First-principles data

With LDA on rescaled PBEsol geometries, we obtain for the step along [1-11] on the (110) surface of MoSi2 (C11b structure, unreconstructed, one layer high, from the vicinal (3 2 -1) surface with terraces 9.8 Å wide, lowest-energy edge termination in PBEsol at midway chemical potentials, whose least coordinated atom is Si with 5 neighbours, stoichiometric) (remark: such dipoles came out smaller than the few measured ones) a step dipole moment per period (positive if it lowers the work function) of -0.130 D.
Calculations on the A-type step on the (111) surface of cobalt disilicide (cubic fluorite, unreconstructed, terrace termination: full Si-Co-Si layer, step height: one layer, vicinal plane: (113), terrace width: 5.4 Å, edge: second lowest in PBEsol energy at midpoint μ, least coordinated edge atom: Si (CN 5), edge composition: stoichiometric) with RPBE on rescaled PBEsol geometries (remark: such dipoles came out smaller than the few measured ones) yield a step dipole moment per period (positive if it lowers the work function) of 0.139 D.
With DFT-PBEsol, we obtain for the [1-10] step on the (110) surface of cubic ruthenium aluminide (Pm-3m, #221) (stepped (4 4 -1) surface, terraces 11.9 Å across, non-reconstructed one-layer step, edge termination of second-lowest PBEsol formation energy with chemical potentials halfway between their limits, most undercoordinated atom Ru (7 neighbors), depleted in Al by 0.5 atoms per repeat length relative to bulk and terraces) (remark: rough, as it depends on the slab's thickness; such dipoles came out smaller than the few measured ones) a step dipole moment per period (positive if it lowers the work function) of -0.007 D.
With r²SCAN+rVV10 on rescaled PBEsol geometries, we obtain for a step running parallel to [010] on Al-terminated (100) terraces of cubic nickel monoaluminide (Pm-3m, #221) (single-height unreconstructed steps separated by 5.7 Å terraces on (201), edge termination ranked second in stability by PBEsol at the centre of the chemical potential window, lowest coordination number 6 on Al, surplus of 0.5 Al atoms per period with respect to bulk and terraces) (remark: such dipoles came out smaller than the few measured ones) a step dipole moment per period (positive if it lowers the work function) of -0.231 D.
With r²SCAN+rVV10 on rescaled PBEsol geometries, we obtain for the step along [011] on the (100) surface of TiN (Fm-3m) (unreconstructed, one layer high, from the vicinal (3 -1 1) surface with terraces 4.5 Å wide, lowest-energy edge termination in PBEsol at midway chemical potentials, whose least coordinated atom is N with 3 neighbours, with 0.5 more N atoms per period than the crystal and its terraces would have) (remark: such dipoles came out smaller than the few measured ones) a step dipole moment per period (positive if it lowers the work function) of -0.633 D.
With LDA on rescaled PBEsol geometries, we obtain for the [1-10] step on the (110) surface of tungsten disilicide (C11b structure, unreconstructed, one layer high, from the vicinal (3 3 -2) surface with terraces 11.7 Å wide, lowest-energy edge termination in PBEsol at midway chemical potentials, whose least coordinated atom is Si with 5 neighbours, with 1 more Si atom per period than the crystal and its terraces would have) (remark: rough, as it depends on the slab's thickness; such dipoles came out smaller than the few measured ones) a step dipole moment per period (positive if it lowers the work function) of -0.004 D.
With DFT-PBEsol, we obtain for the [0001] step on the (10-10) surface of hexagonal ruthenium (P6₃/mmc, #194) (monolayer-high step on the unreconstructed (2-1-10) vicinal surface, 4.0 Å wide terraces with closely spaced top two planes, edge termination second lowest in PBEsol energy, with 5-fold coordinated Ru as its least coordinated atom) (remark: such dipoles came out smaller than the few measured ones) a step dipole moment per period (positive if it lowers the work function) of 0.343 D.
Calculations on the step along [011] on the (100) surface of Al (Fm-3m) (unreconstructed, one layer high, from the vicinal (11 -1 1) surface with terraces 15.6 Å wide) with LDA on rescaled PBEsol geometries (remark: such dipoles came out smaller than the few measured ones) yield a step dipole moment per period (positive if it lowers the work function) of 0.066 D.